Compound, System, Theory, Remark, Result
"isolated Sc atom on defective free-standing ML 1T-PtS2 (one V_S, upper S sublayer)", saddle-point geometry for through-sheet diffusion, r2SCAN+rVV10, -, height above the sheet's mid-plane 0.48 Å; Bader charge of Sc 1.71 e; Hirshfeld moment of Sc 0.09 μB; net spin moment 1 μB; shortest Sc-Pt distance 2.43 Å; shortest Sc-S distance 2.51 Å
"isolated Re atom on defective free-standing ML 1T-TiS2 (one V_S, upper S sublayer)", saddle-point geometry for through-sheet diffusion, r2SCAN+rVV10, -, height above the sheet's mid-plane -0.02 Å; Bader charge of Re 0.63 e; Hirshfeld moment of Re 0.31 μB; net spin moment 1 μB; shortest Re-S distance 2.23 Å; shortest Re-Ti distance 2.56 Å
single Hf atom on unsupported 1H-phase TaS2 monolayer with one substitutional O at an upper-face S site, adsorbed state for incidence from below, rev-vdW-DF2, the same calculation in r2SCAN+rVV10 missed its lab check, height above the sheet's mid-plane -2.41 Å